Simulation summary

Q: What does r²SCAN give for K3CoRh2Se6 (C2/m)?
A: The number of electrons in occupied 3p states per K atom is 6.0, the K 3p-band center vs. VBM (occupied states) is -14.46 eV, the number of electrons in occupied 3d states per Co atom is 7.7, the Co 3d-band center vs. VBM (occupied states) is -1.26 eV, the number of electrons in occupied 4d states per Rh atom is 8.0 and the Rh 4d-band center vs. VBM (occupied states) is -2.14 eV.

Q: What does r²SCAN give for TiCuZnSn (Pmmm)?
A: The number of electrons in occupied 3d states per Ti atom is 3.2, the centroid of the occupied Ti 3d PDOS (EF = 0) is -1.64 eV, the number of electrons in occupied 3d states per Cu atom is 9.7, the centroid of the occupied Cu 3d PDOS (EF = 0) is -3.15 eV, the number of electrons in occupied 3d states per Zn atom is 9.9 and the centroid of the occupied Zn 3d PDOS (EF = 0) is -7.58 eV.

Q: What does r²SCAN give for La3MgAl2O9 (P-3m1)?
A: The number of electrons in occupied 5d states per La atom is 1.1, the centroid of the occupied La 5d PDOS (EF = 0) is -2.51 eV, the number of electrons in occupied 4f states per La atom is 0.2, the centroid of the occupied La 4f PDOS (EF = 0) is -1.54 eV, the number of electrons in occupied 3p states per Al atom is 0.6 and the centroid of the occupied Al 3p PDOS (EF = 0) is -3.67 eV.

Task: estimate the r2SCAN+rVV10 result for Cs6AlSb3 (P21/m).
Answer: number of electrons in occupied 5p states per Cs atom 6.0, Cs 5p-band center vs. VBM (occupied states) -9.93 eV, number of electrons in occupied 3p states per Al atom 2.0, number of electrons in occupied 5s states per Sb atom 1.7, Sb 5s-band center vs. VBM (occupied states) -7.99 eV and number of electrons in occupied 5p states per Sb atom 4.5

Task: estimate the r2SCAN+rVV10 result for Pb5SnSe6 (C2/m).
Answer: number of electrons in occupied 4p states per Se atom 4.6 and Se 4p-band center vs. VBM (occupied states) -2.83 eV

Task: estimate the r²SCAN result for ScNbNi2Sn2 (R3m).
Answer: number of electrons in occupied 3d states per Sc atom 1.9, Sc 3d-band center vs. VBM (occupied states) -1.78 eV, number of electrons in occupied 4d states per Nb atom 4.3, Nb 4d-band center vs. VBM (occupied states) -2.21 eV, number of electrons in occupied 3d states per Ni atom 8.8 and Ni 3d-band center vs. VBM (occupied states) -2.17 eV

Task: estimate the r²SCAN result for Sr3Pd4Sn7 (C2/m).
Answer: number of electrons in occupied 4d states per Pd atom 9.4, centroid of the occupied Pd 4d PDOS (EF = 0) -3.23 eV, number of electrons in occupied 5s states per Sn atom 1.5, centroid of the occupied Sn 5s PDOS (EF = 0) -7.27 eV, number of electrons in occupied 5p states per Sn atom 2.9 and centroid of the occupied Sn 5p PDOS (EF = 0) -2.80 eV

Task: estimate the r²SCAN result for Ba4AgSb3O12 (Im-3m).
Answer: number of electrons in occupied 5p states per Sb atom 1.1, Sb 5p-band center vs. VBM (occupied states) -5.65 eV, number of electrons in occupied 2p states per O atom 5.2 and O 2p-band center vs. VBM (occupied states) -3.14 eV

Task: estimate the r2SCAN+rVV10 result for Ho(C2O4)F·4H2O (C2/c).
Answer: number of electrons in occupied 5d states per Ho atom 1.1, Ho 5d-band center vs. VBM (occupied states) -3.67 eV, number of electrons in occupied 1s states per H atom 0.4, H 1s-band center vs. VBM (occupied states) -6.41 eV, number of electrons in occupied 2p states per C atom 1.9 and C 2p-band center vs. VBM (occupied states) -6.00 eV

Q: What does r2SCAN+rVV10 give for SbI5F6 (P-1)?
A: The number of electrons in occupied 2p states per F atom is 5.6 and the F 2p-band center vs. VBM (occupied states) is -4.47 eV.

Q: What does r²SCAN give for TiVMo14 (Cmmm)?
A: The number of electrons in occupied 3d states per Ti atom is 2.8, the centroid of the occupied Ti 3d PDOS (EF = 0) is -1.80 eV, the number of electrons in occupied 3d states per V atom is 3.8, the centroid of the occupied V 3d PDOS (EF = 0) is -1.79 eV, the number of electrons in occupied 4d states per Mo atom is 5.2 and the centroid of the occupied Mo 4d PDOS (EF = 0) is -2.76 eV.

Task: estimate the r²SCAN result for rutile HfO2.
Answer: number of electrons in occupied 5d states per Hf atom 1.6, Hf 5d-band center vs. VBM (occupied states) -3.34 eV, number of electrons in occupied 2p states per O atom 5.0 and O 2p-band center vs. VBM (occupied states) -2.33 eV

Task: estimate the r2SCAN+U result for Mn3Al4Cr2O12 (C2/m).
Answer: number of electrons in occupied 3d states per Mn atom 5.2, Mn 3d-band center vs. VBM (occupied states) -1.98 eV, number of electrons in occupied 3p states per Al atom 0.7, Al 3p-band center vs. VBM (occupied states) -4.87 eV, number of electrons in occupied 3d states per Cr atom 4.1 and Cr 3d-band center vs. VBM (occupied states) -2.16 eV

Task: estimate the r2SCAN+U result for Ca3Fe4Mo6O24 (P-1).
Answer: number of electrons in occupied 3d states per Fe atom 6.1, Fe 3d-band center vs. VBM (occupied states) -3.83 eV, number of electrons in occupied 4d states per Mo atom 3.5, Mo 4d-band center vs. VBM (occupied states) -6.13 eV, number of electrons in occupied 2p states per O atom 4.9 and O 2p-band center vs. VBM (occupied states) -4.74 eV

Task: estimate the r²SCAN result for LaCrZr2N4 (Cmcm).
Answer: number of electrons in occupied 4d states per Zr atom 2.3, centroid of the occupied Zr 4d PDOS (EF = 0) -3.92 eV, number of electrons in occupied 2p states per N atom 4.1 and centroid of the occupied N 2p PDOS (EF = 0) -4.64 eV

Q: What does r²SCAN give for La2Pt (Pnma)?
A: The number of electrons in occupied 5d states per La atom is 2.2, the centroid of the occupied La 5d PDOS (EF = 0) is -1.86 eV, the number of electrons in occupied 4f states per La atom is 0.2, the centroid of the occupied La 4f PDOS (EF = 0) is -2.00 eV, the number of electrons in occupied 5d states per Pt atom is 8.8 and the centroid of the occupied Pt 5d PDOS (EF = 0) is -3.50 eV.

Task: estimate the r²SCAN result for La2ScZrO (P4/mmm).
Answer: number of electrons in occupied 5d states per La atom 2.4, centroid of the occupied La 5d PDOS (EF = 0) -1.34 eV, number of electrons in occupied 4f states per La atom 0.2, centroid of the occupied La 4f PDOS (EF = 0) -1.36 eV, number of electrons in occupied 3d states per Sc atom 1.5 and centroid of the occupied Sc 3d PDOS (EF = 0) -1.96 eV

Q: What does r²SCAN give for Ac2UO6 (Immm)?
A: The number of electrons in occupied 6d states per Ac atom is 1.0, the Ac 6d-band center vs. VBM (occupied states) is -2.48 eV, the number of electrons in occupied 5f states per Ac atom is 0.4, the Ac 5f-band center vs. VBM (occupied states) is -1.72 eV, the number of electrons in occupied 6d states per U atom is 1.6 and the U 6d-band center vs. VBM (occupied states) is -3.18 eV.

Q: What does r²SCAN give for CsPtUO6 (Imma)?
A: The number of electrons in occupied 5p states per Cs atom is 5.9, the centroid of the occupied Cs 5p PDOS (EF = 0) is -6.84 eV, the number of electrons in occupied 5d states per Pt atom is 7.2, the centroid of the occupied Pt 5d PDOS (EF = 0) is -4.40 eV, the number of electrons in occupied 6d states per U atom is 1.7 and the centroid of the occupied U 6d PDOS (EF = 0) is -3.60 eV.

Task: estimate the r²SCAN result for LaPd2GeP (I4mm).
Answer: number of electrons in occupied 4s states per Ge atom 1.3, centroid of the occupied Ge 4s PDOS (EF = 0) -9.01 eV, number of electrons in occupied 4p states per Ge atom 2.8, centroid of the occupied Ge 4p PDOS (EF = 0) -3.49 eV, number of electrons in occupied 3p states per P atom 3.6 and centroid of the occupied P 3p PDOS (EF = 0) -4.10 eV

Task: estimate the r²SCAN result for Ta4Rh3Pd9 (P-6m2).
Answer: number of electrons in occupied 5d states per Ta atom 3.7, centroid of the occupied Ta 5d PDOS (EF = 0) -3.75 eV, number of electrons in occupied 4d states per Rh atom 8.2, centroid of the occupied Rh 4d PDOS (EF = 0) -3.30 eV, number of electrons in occupied 4d states per Pd atom 9.2 and centroid of the occupied Pd 4d PDOS (EF = 0) -3.95 eV

Q: What does r²SCAN give for Y2Pt8B (Amm2)?
A: The number of electrons in occupied 4d states per Y atom is 1.9, the centroid of the occupied Y 4d PDOS (EF = 0) is -3.28 eV, the number of electrons in occupied 5d states per Pt atom is 8.9, the centroid of the occupied Pt 5d PDOS (EF = 0) is -3.45 eV, the number of electrons in occupied 2p states per B atom is 2.5 and the centroid of the occupied B 2p PDOS (EF = 0) is -4.49 eV.

Q: What does r²SCAN give for ZrRh4Al5 (P4/mmm)?
A: The number of electrons in occupied 4d states per Zr atom is 3.3, the centroid of the occupied Zr 4d PDOS (EF = 0) is -1.70 eV, the number of electrons in occupied 4d states per Rh atom is 8.5, the centroid of the occupied Rh 4d PDOS (EF = 0) is -3.42 eV, the number of electrons in occupied 3p states per Al atom is 2.1 and the centroid of the occupied Al 3p PDOS (EF = 0) is -4.27 eV.

Task: estimate the r²SCAN result for ScTi3S6 (P-1).
Answer: number of electrons in occupied 3d states per Sc atom 1.6, number of electrons in occupied 3d states per Ti atom 2.7, centroid of the occupied Ti 3d PDOS (EF = 0) -3.16 eV, number of electrons in occupied 3p states per S atom 4.7 and centroid of the occupied S 3p PDOS (EF = 0) -4.04 eV

Task: estimate the r2SCAN+rVV10 result for C13H21NO2 (P-1).
Answer: number of electrons in occupied 2p states per N atom 4.0 and N 2p-band center vs. VBM (occupied states) -6.76 eV

Q: What does r²SCAN give for Y6Au5Sn (Cmmm)?
A: The number of electrons in occupied 5p states per Sn atom is 3.3 and the centroid of the occupied Sn 5p PDOS (EF = 0) is -2.46 eV.

Task: estimate the r²SCAN result for CaBe2Ge2-type PrNi2As2.
Answer: number of electrons in occupied 5d states per Pr atom 2.4, number of electrons in occupied 3d states per Ni atom 8.9, centroid of the occupied Ni 3d PDOS (EF = 0) -2.11 eV, number of electrons in occupied 4s states per As atom 1.6, centroid of the occupied As 4s PDOS (EF = 0) -11.84 eV and number of electrons in occupied 4p states per As atom 3.7

Task: estimate the r²SCAN result for Sr3Ni3Zn (Cmcm).
Answer: number of electrons in occupied 3d states per Ni atom 9.1, centroid of the occupied Ni 3d PDOS (EF = 0) -1.44 eV, number of electrons in occupied 3d states per Zn atom 10 and centroid of the occupied Zn 3d PDOS (EF = 0) -7.24 eV

Task: estimate the r2SCAN+rVV10 result for AgRh2Te4 (Fd-3m).
Answer: number of electrons in occupied 4d states per Ag atom 9.8, centroid of the occupied Ag 4d PDOS (EF = 0) -4.73 eV, number of electrons in occupied 4d states per Rh atom 8.3, centroid of the occupied Rh 4d PDOS (EF = 0) -2.71 eV, number of electrons in occupied 5s states per Te atom 1.8 and centroid of the occupied Te 5s PDOS (EF = 0) -11.69 eV

Task: estimate the r²SCAN result for RhAuAl2 (Amm2).
Answer: number of electrons in occupied 4d states per Rh atom 8.5, centroid of the occupied Rh 4d PDOS (EF = 0) -3.46 eV, number of electrons in occupied 5d states per Au atom 9.6, centroid of the occupied Au 5d PDOS (EF = 0) -5.67 eV, number of electrons in occupied 3p states per Al atom 2.2 and centroid of the occupied Al 3p PDOS (EF = 0) -4.59 eV

Task: estimate the r2SCAN+U result for MnVO3 (Cmcm).
Answer: number of electrons in occupied 3d states per Mn atom 5.1, Mn 3d-band center vs. VBM (occupied states) -2.83 eV, number of electrons in occupied 3d states per V atom 3.0, V 3d-band center vs. VBM (occupied states) -3.40 eV, number of electrons in occupied 2p states per O atom 5.0 and O 2p-band center vs. VBM (occupied states) -4.17 eV

Q: What does r2SCAN+U+rVV10 give for C12H18Dy2N2NiO20 (P-1)?
A: The number of electrons in occupied 3d states per Ni atom is 8.2, the Ni 3d-band center vs. VBM (occupied states) is -2.44 eV, the number of electrons in occupied 2p states per C atom is 2.1, the C 2p-band center vs. VBM (occupied states) is -6.07 eV, the number of electrons in occupied 2p states per O atom is 4.7 and the O 2p-band center vs. VBM (occupied states) is -3.91 eV.